HISS+SOC gives the (110) surface plane of tetragonal ordered Ba₀.₅Sr₀.₂₅Ca₀.₂₅ (No. 99) (10.1 Å film) (remark: doubtful: it includes the strain energy of another functional's geometry) a surface energy of 0.36 J/m^2. HSE gives the (110) surface plane of orthorhombic K₂LiInAs₂ (No. 64) (9.9 Å film) an IP of 3.84 eV. PBEsol+DMFT predicts that the (110) surface plane of cubic Co₃Al (No. 225) (7.9 Å film) has a largest long-lived d-shell local moment in the paramagnetic state of 1.431 μB, a largest instantaneous d-shell magnetic moment of 1.796 μB and a quasi-particle mass in units of the bare band mass of 3.370. MS2 predicts that Hg3PbTe4 (Pm-3m) has a theoretical E_gap of 0.00 eV. GGA-PBEsol gives triclinic MnIr₂Ni₆ (No. 2) (remark: not the ground state) a ΔE_f of -0.02 eV per atom. r²SCAN gives the (100) surface plane of tetragonal La₂YNi₂B₂N₃ (No. 139) (7.3 Å film) a mean distance to the closest neighbouring atom of 1.947 Å, a slab thickness between the outermost nuclei of 5.571 Å and a smallest interatomic separation of 1.376 Å. HSE gives YCu2Ga2 (P4/nmm) (remark: doubtful: it includes the strain energy of another functional's geometry) a ΔE_f of -0.48 eV per atom. r²SCAN+SOC predicts that orthorhombic BaZn₂Ga₅ (No. 71) (remark: doubtful: it includes the strain energy of another functional's geometry) has a ΔE_f of -0.25 eV per atom. GGA-PBEsol predicts that cubic Y₃NpH₈ (No. 221) (remark: not the ground state) has a volume of 11.5 Å^3/atom. HSE gives Sr2TiSnO6 (Fm-3m) (remark: doubtful: the cell and its end members may not have kept one structure) a mixing energy relative to SrTiO₃ and SrSnO₃ in the Pm-3m structure of -1.480 meV/atom. r²SCAN predicts that monoclinic Cd₄MgZn₃S₂Te₆ (No. 8) has a volumetric mass density of 5.209 g/cm^3, a mean distance to the closest neighbouring atom of 2.637 Å, a lattice parameter a of 29.88 Å, a b-axis length of 4.371 Å, a unit-cell parameter c of 7.566 Å and a lattice angle β of the conventional cell of 104.6 deg. HSE gives the (11-20) surface of BeZnS2 (Cm) (5.4 Å film) an IP of 6.94 eV. HSE predicts that a neutral Ag-site vacancy in L11 PdAg (32-atom cell, Pd-rich) (remark: doubtful: it includes the strain energy of another functional's geometry) has a defect formation enthalpy ΔH_f of 0.97 eV. SOGGA gives the (010) surface plane of monoclinic HfTaNiSi₂ (No. 12) (5.7 Å film) a theoretical E_gap of 0.00 eV. r²SCAN predicts that a neutral Ga interstitial in orthorhombic ordered Sc₃.₅Ga₁.₅N (No. 65) (24-atom cell) has a maximum change in position of a host atom of 0.538 Å. LDA gives tetragonal FePd₄ (No. 87) (remark: doubtful: it includes the strain energy of another functional's geometry) a ΔE_f of 0.00 eV per atom. TPSS predicts that orthorhombic HfScAs (No. 25) has a density of electronic states g(E) within roughly 0.4 eV on either side of the Fermi level of 0.710 states/eV per atom. SevenNet-0 (machine-learned potential) predicts that a neutral Pd-site vacancy in tetragonal Y₃PdZn₂ (No. 123) (24-atom cell, from the pure elements) has a defect formation enthalpy ΔH_f of 1.99 eV. r²SCAN gives the (110) surface plane of tetragonal Sc₃AgIn₂ (No. 123) (9.5 Å film) a theoretical E_gap of 0.00 eV. WC predicts that monoclinic Cd₂TaNbO₇ (No. 8) (remark: doubtful: it includes the strain energy of another functional's geometry) has a ΔE_f of -2.15 eV per atom. r²SCAN predicts that neutral antisite Zr on the Hf sublattice (site 1 of 2) in tetragonal Hf₂Zr₂TiN₅ (No. 107) (50-atom cell, from the pure elements) has a defect formation enthalpy ΔH_f of -0.15 eV. r²SCAN gives H on the O site in tetragonal CdIn₂O₄ (No. 141) (1 in 16) a lattice parameter a of 6.547 Å, a unit-cell parameter c of 9.279 Å, an average distance from the impurity site to the 4 nearest atoms of 2.316 Å and a per-atom volume change ΔV/V_0 of 1.319 %. GGA-PBEsol gives the (110) surface plane of tetragonal Zr₅Mo (No. 123) (4.7 Å film) a vacuum work function of 4.08 eV. r²SCAN gives a film, in (100) orientation, of LaPtAuAl₂ (about 9 Å thick (on the ordered crystal's own axes)) a density of electronic states g(E) within roughly 0.2 eV on either side of the Fermi level of 0.594 states/eV per atom. OFR2 predicts that orthorhombic Hf₄CN (No. 65) (remark: doubtful: it includes the strain energy of another functional's geometry) has a ΔE_f of -1.08 eV per atom. As measured, Sn (I41/amd) has a work function of 4.38 eV (clean surface in vacuum). r²SCAN predicts that the (10-11) surface of hcp Sn (P63/mmc) (10.2 Å film) has a vacuum work function of 4.25 eV. optB88-vdW predicts that La2PdRh (Pm) has a volume of 25.2 Å^3/atom. r²SCAN+SOC gives tetragonal Ca₃Co₄Si₄ (No. 121) a density of electronic states g(E) within roughly 0.4 eV on either side of the Fermi level of 0.525 states/eV per atom. r²SCAN predicts that the (100) surface of MoPtNi2 (I4/mmm) (5.6 Å film) has a density of electronic states g(E) within roughly 0.2 eV on either side of the Fermi level of 1.034 states/eV per atom. GGA-PBEsol predicts that a film, in (10-10) orientation, of CuIn (about 11 Å thick, with Sn for the outermost In) has a vacuum work function of 4.52 eV. MS0 predicts that the (001) surface plane of orthorhombic TlO₄Br (No. 62) (3.8 Å film) has an electron affinity of 3.61 eV. r²SCAN predicts that a (110) film of TiTaWAl (about 12 Å thick, with Ag for the outermost Al) has a density of electronic states g(E) within roughly 0.2 eV on either side of the Fermi level of 0.664 states/eV per atom.